Task: estimate the transition-state theory on RPBE with r2SCAN+rVV10's prefactor result for a single Sb adatom on Re(0001) (remark: the same calculation in r2SCAN+rVV10 missed its lab check on barriers; only a scale, as the barrier is under 3 kT).
Answer: rate per path of hopping in the easiest direction (250 °C) 1e+11 s⁻¹ and rate per path of hopping in the easiest direction (400 °C) 1.8e+11 s⁻¹

Q: What does DD-PBE0 on HSE06 geometries give for As on the Ga site neighboring the Ga vacancy (As_{Ga}–V_{Ga}) in zinc-blende gallium(III) arsenide (space group F-43m) (charge 0, spin 1/2, about C1 symmetry, nucleus: As with 4 Ga at 2.45 to 2.47 Å, 4.05 Å from the atom with the most spin) (remark: probably depends on the cell's size; the isotropic part lacks core polarization)?
A: The isotropic ⁷⁵As hyperfine coupling a is 14.7 MHz and the axial ⁷⁵As hyperfine coupling b (A∥ = a + 2b) is 15.3 MHz.

Task: estimate the RPBE//rev-vdW-DF2 result for H2O adsorbate on Ru(0001) predosed with 2.9 tmm per square nanometre (1.02 nm² cell, tmm: trimethylenemethane) (remark: the same calculation in rev-vdW-DF2 missed its lab check on clean surfaces).
Answer: adsorption energy (negative if bound) 0.01 eV

Task: estimate the HSE result for Mg on Hf's site next to interstitial H in HfZrO4 (space group Pc) (net spin 1 μB at charge 0 and 0 μB at charge -1, in a metastable form at charge -1) (remark: one charge is never the lowest (negative U)).
Answer: mass-weighted displacement ΔQ between the charge states (0/-1) 2.76 amu^½ Å and largest displacement of an atom between the charge states (0/-1) 0.18 Å

Task: estimate the r²SCAN result for niobium impurity at the CSL Σ3 (112)[1-10] symmetric tilt boundary in face-centred cubic copper (replacing Cu at the most open boundary site, coverage of one solute atom per 0.63 nm²) (remark: this method missed its lab check).
Answer: segregation energy from a substitutional site in bulk Cu (negative if bound) -0.31 eV

Q: What does binary-encounter-Bethe (BEB) theory on G0W0 levels//ωB97X-D3(BJ) give for gaseous InMe(OMe) (name: methoxo(methyl)indium) (remark: not checked against measurements)?
A: The total electron-impact ionization cross section at 50 eV is 12.3 Å², the total electron-impact ionization cross section at 70 eV is 13.1 Å², the total electron-impact ionization cross section at 100 eV is 12.8 Å², the total electron-impact ionization cross section at 200 eV is 10.5 Å², the total electron-impact ionization cross section at 500 eV is 6.37 Å² and the total electron-impact ionization cross section at 1000 eV is 3.93 Å².

Q: What does r²SCAN give for an O atom (bonded to 3 Ga at 1.83 to 1.87 Å) in amorphous In-Ga oxide (In:Ga = 1:5) (defect-free, quenched sample 4) (remark: such values missed their lab check; a learned potential made the glass)?
A: The quadrupole coupling C_Q of ¹⁷O is 5.57 MHz and the field-gradient asymmetry η is 0.21.

Q: What does RPBE//rev-vdW-DF2 give for H2 on the Si-terminated tetragonal WSi2(112) surface at an initial H coverage of 9.6 atoms/nm² (in-plane cell area 1.24 nm²) (remark: the same calculation in rev-vdW-DF2 missed its lab check on clean surfaces)?
A: The adsorption energy (negative if bound) is 0.03 eV and the change in adsorption energy from the clean surface (positive if weaker) is 0.01 eV.

Q: What does PBEsol ΔSCF on r2SCAN+rVV10 geometries give for a C atom (bonded to 2 H and 2 C; C-C 1.52 to 1.53 Å) of intact adsorbed BuPO3H2 on amorphous SiO2 with 4.1 F atoms/nm² (0.69 nm⁻² coverage) (remark: its lab check passed, but had no case like this; one small patch, and a learned potential made the glass; the surface is metastable, as it has a lower form)?
A: The core-level C 1s binding energy (from the vacuum level of the adsorbate-free surface, calibrated to one measured line) is 291.24 eV.

Q: What does DD-r2SCAN give for a S atom occupying a C lattice site neighboring the Si vacancy (S_{C}–V_{Si}) in 4H-silicon carbide (at the h site of Si and the k site of C, spin moment 1 μB in charge state +1 and 2 μB in charge state 0) (remark: the spin is unsure; may be a broken-symmetry spin state; such values missed their lab check)?
A: The emission width at 0 K (electron capture at charge +1) is 0.30 eV and the emission width at 0 K (hole capture at charge 0) is 0.41 eV.

Q: What does r²SCAN give for an interfacial N dangling bond backed by two Ga and one Al, with H added, in Si3N4 on the polar faces of Al0.25Ga0.75N (depth 1.1 Å in the Al0.25Ga0.75N, N-polar (000-1) face against Si3N4, interface 2) (remark: one site in one model; a lower structure may be missing; not checked against measurements)?
A: The binding energy (positive if bound) relative to interstitial H 5.8 Å into the Al0.25Ga0.75N (Fermi level at the VBM of Al0.25Ga0.75N) is 1.37 eV, the binding energy (positive if bound) relative to interstitial H 5.8 Å into the Al0.25Ga0.75N (Fermi level at mid-gap of Al0.25Ga0.75N) is 2.39 eV and the binding energy (positive if bound) relative to interstitial H 5.8 Å into the Al0.25Ga0.75N (Fermi level at the CBM of Al0.25Ga0.75N) is 1.87 eV.

Task: estimate the r²SCAN result for an O atom (bonded to 1 In and 3 Zn; 3.27 Å from the defect) at interstitial H (charge +1; as a hydroxyl; nearest metals Zn at 2.2 Å, Zn at 2.3 Å, Zn at 2.5 Å, Zn at 2.7 Å and Zn at 2.7 Å) in amorphous In-Zn oxide (In:Zn = 1:3) (remark: such values missed their lab check; a learned potential made the glass).
Answer: quadrupole coupling C_Q of ¹⁷O -2.13 MHz and field-gradient asymmetry η 0.53

Task: estimate the DD-r2SCAN result for a Zn atom occupying an In lattice site neighboring the In vacancy (Zn_{In}–V_{In}) in bixbyite indium sesquioxide (space group Ia-3) (6-fold O-coordinated In site (mean distance 2.18 Å) and 6-fold O-coordinated In site (mean distance 2.19 Å), total magnetic moment 2 μB for q = 0 and 1 μB for q = -1) (remark: from an extrapolated curve; such values missed their lab check).
Answer: relaxation energy (charge -1, from the geometry of charge 0) 1.90 eV and Huang Rhys factor (charge -1, from the geometry of charge 0) 59

Task: estimate the RPBE on r2SCAN geometries result for a Hf atom occupying a Si lattice site (Hf_{Si}) in titanium disilicide (space group Cmcm) (lowest-energy inequivalent site, rich limits bounded by the elemental phases or spontaneous vacancy formation, competing compounds not considered) (remark: not checked against measurements).
Answer: solution energy (Ti-rich, Hf from bulk Hf) 0.29 eV and solution energy (Si-rich, Hf from bulk Hf) 0.97 eV

Q: What does r²SCAN give for the F_Rh–O_i pair (with F off-center) in metallic rhodium (space group Fm-3m) (periodic simulation cell of 108 sites)?
A: The F-O distance (in the most stable configuration found) is 2.22 Å.

Task: estimate the r²SCAN result for a Ru atom occupying a N lattice site (Ru_{N}) in Ta5N6 (space group P63/mcm).
Answer: Bader charge of Ru -0.65 e, magnetic moment of Ru 0 μB, relaxation volume 7.4 Å³, shortest Ru-Ta distance 2.38 Å and shortest Ru-N distance 2.45 Å

Q: What does rev-vdW-DF2 give for Al(dmap)(CH3)2 adsorbed on Al/Cu-terminated θ-CuAl2(101) (dmap: 1-dimethylamino-2-propoxide)?
A: The zero-point energy change on adsorption is 0.03 eV, the net Bader charge on the adsorbate is -0.19 e, the work function change on adsorption (one adsorbate per 1.88 nm²) is -1.17 eV and the highest harmonic wavenumber of the adsorbate is 3047 cm-1.

Q: What does r2SCAN+rVV10 give for the reaction SiH3* → SiH2* + H* (further dissociation; following SiH3(NiPr2) → SiH3* + NiPr2*; the grafted Si is bonded to one O of the surface) on bare monoclinic HfO2(-111) (1.31 nm² cell)?
A: The highest occupied level of the slab (before the step, relative to vacuum) is -4.69 eV, the lowest unoccupied level of the slab (before the step, relative to vacuum) is -1.98 eV and the change in the cell's outward dipole (at the transition state, from the surface before the step) is -0.08 e Å.

Task: estimate the ωB97X-D3(BJ) result for the reactant complex (RC) of the oxidative addition RuH2(PF3)3(g) + SiH2Cl2(g) → RuH3(SiHCl2)(PF3)3(g) (multiplicity: singlet).
Answer: entropy at 298 K and 1 bar relative to the separated reactants -180.0 J/(mol K), Ru-Cl distance (additional bond between the two reactants) 2.53 Å, Ru-Cl Mayer bond order (additional bond between the two reactants) 0.42 and total Hirshfeld charge on the first reactant's atoms -0.10 e

Q: What does HISS + one-dimensional multiphonon theory with HSE06 coupling give for a N atom occupying an O lattice site (N_{O}) in argutite (germanium oxide) (N↑ − N↓ equivalent to 0 μB at q = +5 and 1 μB at q = +4, higher-lying local minimum at q = +4) (remark: it has rearranged away from the named sites; the same atoms are lower as another defect; an unsure charge correction; from an extrapolated curve; near or past the s-wave limit, so it only shows fast capture; such values missed their lab check badly, and real capture can be far faster)?
A: The direct multiphonon capture cross-section at 300 K (electron capture at charge +5) is 2.1e-11 cm².

Task: estimate the GGA-PBEsol result for the band of the O-H stretch of hydrogen-bonded OH bonded to two La and Mo (one mode per cell) at the reacting site after the step O-H* + MoO2Cl2 → O-MoO2Cl* + HCl on hydroxyl-terminated hexagonal La2O3(0001) with a surface OH density of 10.0 nm⁻² (in-plane cell area of 1.2 nm²) (remark: such values missed their lab check in r2SCAN+rVV10; one of several forms of this termination; the product may have lower forms).
Answer: harmonic wavenumber 3227 cm-1

Task: estimate the RPBE//rev-vdW-DF2 result for the reaction CH3* → CH2* + H* on Si-terminated Mo3Si(110) precovered with 7.4 CH3 per nm² (1.35 nm² cell) (remark: not checked against measurements; the layer rearranges into a lower form than its reference; the layer has a lower arrangement that the search missed).
Answer: reaction energy (each species adsorbed separately) 0.41 eV

Task: estimate the RPBE on rescaled r2SCAN geometries result for a free-standing (0001) slab, 1.3 nm thick, of tantalum mononitride (space group P-6m2) (9-atomic-layer slab, Ta termination on both surfaces, ordered O overlayer adsorbed on the upper one at a coverage of 6.7 atoms/nm²) (remark: this method missed its lab check on elements' work functions).
Answer: work function (mean of the top and bottom faces) 5.02 eV

Q: What does ωB97M-V//ωB97X-D3(BJ) give for the gas-phase silylation Ta(CH3O)5 + SiH4 → Ta(CH3O)4(SiH3) + CH3OH?
A: The Eckart tunneling factor at the highest transition state (100 °C) is 1.5, the Eckart tunneling factor at the highest transition state (200 °C) is 1.3, the Eckart tunneling factor at the highest transition state (300 °C) is 1.2 and the Eckart tunneling factor at the highest transition state (400 °C) is 1.1.

Task: estimate the HSE result for a Ta atom occupying a Ga lattice site (Ta_{Ga}) in zinc-blende gallium(III) phosphide (lowest-energy structure taken separately for each charge) (remark: not checked against measurements).
Answer: isotropic principal value of the elastic dipole (positive if it expands the crystal) (charge 0) 3.9 eV

Q: What does PBE0-D3(BJ)//ωB97X-D3(BJ) give for the gas-phase ion-pair formation e⁻ + PMe2(tBu) → PMe2⁻ + tBu⁺ + e⁻ (remark: not checked against measurements)?
A: The thermochemical threshold energy at 0 K is 8.87 eV.

Q: What does GGA-PBEsol give for Ni-site P at the NiSi2(111)–TiN(111) coincidence interface with Si and N terminations, respectively (areal solute density 1/0.88 nm⁻², commensurate 7:12 surface cells, θ = 10.9°, ε(TiN) = -2.8%, -2.8%) (remark: not checked against measurements; an idealized interface, with no sites tried inside the TiN)?
A: The segregation energy from a substitutional site in bulk NiSi2 (negative if bound) (most stable site) is -2.26 eV.

Q: What does r²SCAN give for substitutional Bi neighboring substitutional Pt (Bi_{Si}–Pt_{Si}) in diamond cubic silicon (N↑ − N↓ equivalent to 1 μB at q = 0 and 0 μB at q = -1, higher-lying local minimum at q = -1) (remark: the spin is unsure; such barriers missed their lab check, and real ones can be far lower)?
A: The classical capture barrier from the configuration-coordinate curves (electron capture at charge 0) is 0.01 eV, the Marcus capture barrier (electron capture at charge 0) is 0.01 eV and the Marcus capture barrier (hole capture at charge -1) is 1.54 eV.

Task: estimate the DD-r2SCAN result for Pt on Zr's site in monoclinic ZrO2 (space group P21/c) (net spin 1 μB at charge -1 and 0 μB at charge -2, in a metastable form at charge -2) (remark: one charge is never the lowest (negative U); such values missed their lab check).
Answer: vertical emission energy if radiative (electron capture at charge -1) 0.59 eV and vertical photoionization energy (electron release from charge -2) 3.04 eV

Task: estimate the r2SCAN + harmonic transition-state theory result for a threefold-coordinated In atom (two As neighbors, one O neighbor, one dangling bond) near the Al2O3/In-terminated InAs(001) interface (0.7 Å into the InAs from interface 2, the lower cation-terminated (001) face of InAs against Al2O3, total charge +1, reaction: In-H → bare In + H in a nearby bond) (remark: one path at one site in one model; may include a change elsewhere in the stack; only H's modes are counted, with one too many at the saddle; no tunnelling; not checked against measurements).
Answer: kinetic isotope effect on the reverse rate, hydrogen over deuterium (at 125 °C) 1.0 and kinetic isotope effect on the reverse rate, hydrogen over deuterium (at 400 °C) 1.0

Task: estimate the r²SCAN result for a Cd atom occupying a Ga lattice site neighboring a Sc atom occupying a Ga lattice site (Cd_{Ga}–Sc_{Ga}) in α-gallium(III) nitride (charge -1, atom: N with 2 Ga at 1.88 to 1.89 Å, 1 Sc at 2.01 Å and 1 Cd at 2.18 Å, 2.0 Å from the defect).
Answer: Bader charge of N (ground state) -1.62 e and change in the Bader charge of N (from the perfect crystal) -0.01 e

Q: What does r²SCAN give for an interstitial H atom close to the interface between SiO2 and 4H-SiC(1-100) (a-SiO2, 1.7 Å from interface 1, bonding 1 O (charge +1) / 1 O (charge -1), EF = Ev of 4H-SiC, vs. the H2 molecule) (remark: one site in one model; its rebonding leaves an atom further out short of a bond; involves a charge that breaks a bond of the interface's own; the H stays a proton, with its electrons on the stack's own atoms; not checked against measurements)?
A: The formation energy (charge 0) is -0.10 eV and the formation energy (charge -1) is 1.50 eV.